{"formula": "clean Cu(111) vs. SiOCH modelled as methylated a-SiO2 with 2.8 Si-CH3/nm² and 1.4 OH/nm²", "case": "initial uptake of (cyclopentadienyl)trimethoxohafnium with no inhibitor, under 10 Pa of precursor", "xc": "transition-state theory on rev-vdW-DF2//r2SCAN+rVV10 (no better than guessing on published processes)", "remark": "this method missed its lab check on sticking probabilities; first steps on ideal surfaces, not a film's selectivity; one patch of a glass that a learned potential made; the limits are for a further step that takes 1 s or no time; the slab may have a lower form; this approach missed its lab check on selectivity", "lower limit of log10 r_uptake(Cu(111)) − log10 r_uptake(SiOCH) at 350 °C": -5.3}